Calculated properties

crystal	symmetry	case	functional	remark	highest-frequency Γ mode without LO–TO splitting [1/cm]
rhombohedral Sc2MgGeO6	R3, no. 146	-	MACE-MPA-0 (machine-learned potential)	without LO-TO splitting	632
W2TiSe6	P-6m2	-	GFN1-xTB (tight binding)	doubtful: it relaxed to a cell whose proportions differ from the given one's by over 8%; without LO-TO splitting	305
trigonal VSn2Al3Ca3O14	P321, no. 150	-	MACE-MPA-0 (machine-learned potential)	without LO-TO splitting	747
orthorhombic TaZrN2	Pmma, no. 51	-	PET-OMAD-S (machine-learned potential)	without LO-TO splitting	656
tetragonal Pt4Cu3Co	P4/mmm, no. 123	-	MACE-MPA-0 (machine-learned potential)	without LO-TO splitting	218
rhombohedral AlInO3	R3c, no. 161	under biaxial strain of -2% in the (10-10) plane	DFT-r2SCAN	without LO-TO splitting	728
hexagonal ScZrC4	P6/mmm, no. 191	-	DFT-PBEsol	without LO-TO splitting	667
monoclinic C12H6Se6	C2/c, no. 15	at a pressure of 8 GPa	r2SCAN+D3(BJ)	without LO-TO splitting	3272
tetragonal NiY5Se4	I4/m, no. 87	-	MACE-MPA-0 (machine-learned potential)	without LO-TO splitting	179
hexagonal AuTi4AsP2	P-6m2, no. 187	-	MACE-MPA-0 (machine-learned potential)	without LO-TO splitting	329
tetragonal Al5NiRhRu3	P4mm, no. 99	-	DFT-PBEsol	without LO-TO splitting	378
tetragonal Sn2Au2Y	P4/nmm, no. 129	-	PET-OMat-S (machine-learned potential)	without LO-TO splitting	199
monoclinic C8H10N2O3	Cc, no. 9	-	r2SCAN+D3(BJ)	without LO-TO splitting	3276
C28H20N2O2S2	P21/c	at 1.5 GPa	rVV10	without LO-TO splitting	3181
rhombohedral Zn2SnPbSe4	R3m, no. 160	-	SevenNet-l3i5 (machine-learned potential)	doubtful: this method may have relaxed the cell to another structure than the given one; without LO-TO splitting	187
trigonal ZnHgSeTe	P3m1, no. 156	-	SevenNet-0 (machine-learned potential)	without LO-TO splitting	167
rhombohedral PbTi2N	R-3m, no. 166	-	PET-MAD-S 1.6 (machine-learned potential)	without LO-TO splitting	500
Ba2Ni3O8	C2/m	-	PET-OMat-S+D3(BJ) (machine-learned potential)	without LO-TO splitting	601
orthorhombic YGeSi	Cmcm, no. 63	-	DFT-PBEsol	without LO-TO splitting	423
RbVCl6	C2/m	-	PET-OMat-S (machine-learned potential)	doubtful: it relaxed to a cell whose proportions differ from the given one's by over 8%; without LO-TO splitting	342
hexagonal Ni3Co3Fe	P63/m, no. 176	-	MACE-MPA-0 (machine-learned potential)	without LO-TO splitting	267
trigonal In5Au3Cu3Pd	P3m1, no. 156	-	PET-OMat-S (machine-learned potential)	without LO-TO splitting	205
Au2CdSiTe4	I-42m	-	PBEsol+D3(BJ)	without LO-TO splitting	345
monoclinic H8Zn3P2O12	P21/c, no. 14	-	DFT-HSE06	without LO-TO splitting	3450
tetragonal CuCo5P	P4/mmm, no. 123	-	SevenNet-l3i5 (machine-learned potential)	without LO-TO splitting	325
trigonal TlSrO6Cl	P312, no. 149	-	MACE-MPA-0 (machine-learned potential)	without LO-TO splitting	626
Sr4IrAg3	R-3m	-	DFT-HSE06	without LO-TO splitting	134
hexagonal PtTiSi	P63mc, no. 186	-	PET-OMat-S (machine-learned potential)	without LO-TO splitting	331
Sr2Pt6Si	C2/m	-	DFT-PBEsol	without LO-TO splitting	371
monoclinic SbTeSe3	P21/m, no. 11	-	PET-OMat-S (machine-learned potential)	doubtful: it relaxed to a cell whose proportions differ from the given one's by over 8%; without LO-TO splitting	235
orthorhombic AuPtLa2	Pmc21, no. 26	-	PET-OMat-S (machine-learned potential)	without LO-TO splitting	120
tetragonal Ga6ScY	P4/mmm, no. 123	-	PET-MAD-S 1.6 (machine-learned potential)	without LO-TO splitting	229